Computed values

Crystal  Space group  System  experiment  Method  Result
F$_{6}$Fe$_{2}$Li  #136  -  -  PBE  mass density 3.74 g/cm³; formation energy with respect to competing phases -33 meV per atom; atomisation energy per atom 4.36 eV/atom
YBi  Pm-3m  -  -  r²SCAN  mass density 8.43 g/cm³; atomisation energy per atom 3.93 eV/atom; DOS at the Fermi level 0.70 per eV per atom
BiBrTe  #62  -  BiBrTe (P3m1): density = 6.65 g/cm³  r2SCAN+rVV10  mass density 6.87 g/cm³; formation energy with respect to competing phases 28 meV per atom; atomisation energy per atom 2.70 eV/atom
Mn$_{7}$O$_{12}$Y  #204  -  -  r²SCAN  mass density 5.45 g/cm³; atomisation energy per atom 5.34 eV/atom; DOS at the Fermi level 0.16 per eV per atom
Fe$_{2}$O$_{4}$Sr  #40  -  -  PBE+U  mass density 3.97 g/cm³
AsNaSn  #186  -  -  r²SCAN  mass density 4.33 g/cm³; atomisation energy per atom 2.80 eV/atom
FLi$_{7}$N$_{2}$  #166  -  -  PBE  mass density 1.51 g/cm³; formation energy with respect to competing phases 59 meV per atom; atomisation energy per atom 3.13 eV/atom
Au$_{3}$IrLu$_{4}$  #6  no spin  -  r²SCAN  mass density 14.21 g/cm³; atomisation energy per atom 5.29 eV/atom; DOS at the Fermi level 0.49 per eV per atom